gaseous MoOCl(NEtMe), name: chloro(ethylmethylamido)oxomolybdenum by binary-encounter-Bethe (BEB) theory on G0W0 levels//ωB97X-D3(BJ) (remark: not checked against measurements; a ground state's spin is unsure) => total electron-impact ionization cross section at 8 eV 0.0116 Å², total electron-impact ionization cross section at 10 eV 0.318 Å², total electron-impact ionization cross section at 12 eV 1.04 Å², total electron-impact ionization cross section at 15 eV 3.36 Å², total electron-impact ionization cross section at 20 eV 8.04 Å², total electron-impact ionization cross section at 30 eV 14.7 Å²